First-principles data

orthorhombic MgMn2Ni3Sb3 [Imm2, no. 44] by r2SCAN -> net moment 0.9 μB per atom
rhombohedral Ba3Nb2O8 [R-3, no. 148] by r2SCAN -> net moment 0.0 μB per atom
tetragonal U3Bi2N2 [I4/mmm, no. 139] by r2SCAN -> net moment 0.9 μB per atom
tetragonal Zr2Ni9Ir [P-4m2, no. 115] by r2SCAN -> net moment 0.3 μB per atom
rhombohedral Na3PrS3 [R-3c, no. 167] by r2SCAN (remark: 4f moments left out) -> net moment 0.0 μB per atom
orthorhombic Ag5PS4Cl2 [Amm2, no. 38] by r2SCAN -> net moment 0.0 μB per atom
orthorhombic ScW2CoB4 [Immm, no. 71] by PBE -> net moment 0.0 μB per atom
tetragonal Ca2ThMn4Ge4 [I4/mmm, no. 139] by r2SCAN -> net moment 0.0 μB per atom
orthorhombic Fe2GaB2 [Cmmm, no. 65] by r2SCAN -> net moment 0.6 μB per atom
Fe3CrO6 [R32] by r²SCAN+U -> net moment 0.0 μB per atom
rhombohedral Mg3V2O5 [R3m, no. 160] by r²SCAN+U -> net moment 0.0 μB per atom
orthorhombic ordered Ba0.5Ca0.5MnAs2 [Pmn2_1, no. 31] by r2SCAN -> net moment 0.0 μB per atom
orthorhombic BaAl2Se2S2 [Cccm, no. 66] by HSE06 -> net moment 0.0 μB per atom
rhombohedral Y4Ag4O9 [R3m, no. 160] by r2SCAN -> net moment 0.1 μB per atom
Cu2Sb-type MnAlGe by LDA -> net moment 0.5 μB per atom [observed: saturation moment per atom = 0.567 μB (Cu2Sb type, spontaneous moment)]
baddeleyite-type TiO2 by PBE -> net moment 0.0 μB per atom
trigonal LiAsO3 [P-31m, no. 162] by r²SCANh -> net moment 0.0 μB per atom
hexagonal La8Ni4Ga4I3 [P-6m2, no. 187] by r2SCAN -> net moment 0.0 μB per atom
cubic MgCr2S4 [Fd-3m, no. 227] by r²SCAN+rVV10 -> net moment 0.9 μB per atom
monoclinic Fe2O2Cl [C2/m, no. 12] by r²SCAN+U -> net moment 0.0 μB per atom
monoclinic C8H7ONS [Pc, no. 7] by r²SCAN+D4 -> net moment 0.0 μB per atom
rhombohedral PdRuF6 [R-3, no. 148] by r2SCAN -> net moment 0.0 μB per atom
orthorhombic Be2MnO4 [Cmmm, no. 65] by r²SCAN+U -> net moment 0.0 μB per atom
tetragonal Ta2Os4IrSiB2 [P4/mbm, no. 127] by PBE -> net moment 0.0 μB per atom
rhombohedral Cu3Te2 [R-3m, no. 166] by rev-vdW-DF2 -> net moment 0.0 μB per atom
orthorhombic Sr2Ni2O5 [Amm2, no. 38] by r²SCAN+U -> net moment 0.0 μB per atom
hexagonal Cu2UCl6 [P-62m, no. 189] by r²SCAN+rVV10 -> net moment 0.0 μB per atom
Li5Ca3MnN6 [P21/m] by r2SCAN -> net moment 0.0 μB per atom
wurtzite MnTe by r2SCAN -> net moment 0.0 μB per atom
V3Fe3BeB2 [P-62m] by PBE -> net moment 0.0 μB per atom
rhombohedral MgBeScF7 [R3, no. 146] by HSE06 -> net moment 0.0 μB per atom
monoclinic Ba2CePaO6 [C2/m, no. 12] by r2SCAN (remark: the magnetic order is undecided) -> net moment 0.1 μB per atom